With DFT (PBEsol), we obtain for cubic lanthanum dihydride (biaxial ε∥ = +2%, (001) plane) a bulk resistivity × MFP, basal plane of 17.49 10⁻¹⁶ Ω m², a ρ0λ along c of 15.97 10⁻¹⁶ Ω m², an energy difference ΔE with respect to the unstrained lattice of 2.764 meV per atom and an average in-plane normal stress (+ tensile, − compressive) of 1.578 GPa.

Calculations on tetragonal Mo3Ta (P4/mmm) with r2SCAN meta-GGA yield a bulk resistivity × MFP, basal plane of 7.898 10⁻¹⁶ Ω m² and a ρ0λ along c of 7.749 10⁻¹⁶ Ω m².

With DFT (PBEsol), we obtain for tetragonal WTaGe4 (P4/mmm) a bulk resistivity × MFP, basal plane of 15.34 10⁻¹⁶ Ω m², a ρ0λ along c of 39.05 10⁻¹⁶ Ω m², a Hill-averaged Poisson ratio of 0.190, a polycrystalline P-wave velocity of 5.553 km s⁻¹, a transverse elastic wave velocity in the polycrystal of 3.436 km s⁻¹ and a Debye temperature derived from elastic moduli of 453.9 K.

Calculations on fcc platinum (biaxial ε∥ = +3%, (001) plane) with DFT-LDA yield a bulk resistivity × MFP, basal plane of 3.611 10⁻¹⁶ Ω m² and a ρ0λ along c of 3.484 10⁻¹⁶ Ω m².

With r2SCAN meta-GGA, we obtain for epsilon-HfH2 (I4/mmm) (+0.8% biaxial strain in the (001) plane) a bulk resistivity × MFP, basal plane of 19.44 10⁻¹⁶ Ω m², a ρ0λ along c of 18.89 10⁻¹⁶ Ω m², an energy difference ΔE with respect to the unstrained lattice of 0.795 meV per atom and an average in-plane normal stress (+ tensile, − compressive) of 1.840 GPa.

Calculations on tetragonal indium (I4/mmm) with PW91 yield a bulk resistivity × MFP, basal plane of 7.395 10⁻¹⁶ Ω m² and a ρ0λ along c of 7.881 10⁻¹⁶ Ω m².

Calculations on beta′-AgMg (biaxial ε∥ = +1.5%, (001) plane) with DFT (PBEsol) yield a bulk resistivity × MFP, basal plane of 9.053 10⁻¹⁶ Ω m², a ρ0λ along c of 9.092 10⁻¹⁶ Ω m² and an energy difference ΔE with respect to the unstrained lattice of 1.097 meV per atom.

Calculations on hexagonal InAg (P-6m2) with r2SCAN meta-GGA yield a bulk resistivity × MFP, basal plane of 11.33 10⁻¹⁶ Ω m² and a ρ0λ along c of 11.86 10⁻¹⁶ Ω m².